Calculated properties

| formula | space group | system | theory | remark | result |
|---|---|---|---|---|---|
| Au4In3SnSb4 | Cm, no. 8 | neutral antisite In on the Sb sublattice (site 2 of 4), 36-atom supercell, elemental reference states | HSE06 | doubtful: it includes the strain energy of another functional's geometry | defect formation enthalpy ΔHf -0.62 eV |
| In5AsSb4 | I-4 | Te substituting for Sb, 1 in 12 | r²SCAN+SOC | doubtful: it includes the strain energy of another functional's geometry | energy of substitution -0.11 eV |
| Sc2AsSe | R-3m, no. 166 | (11-20) face, slab thickness = 3.8 Å | r²SCAN+SOC | - | workfunction 3.34 eV |
| VSn2 | I4/mcm, no. 140 | - | r2SCAN | - | average DOS within approximately ±0.2 eV of the Fermi level 0.685 states/eV per atom |